DFT results

With r2SCAN+rVV10, we obtain for AsH₃ on clean monoclinic HfO₂(001) (molecular adsorption, coverage 0.95 nm⁻²) (remark: the surface is metastable, as it has a lower form) a shortest adsorbate–surface As–Hf distance of 2.95 angstrom and a largest change in As-H bond length on adsorption of -0.019 angstrom.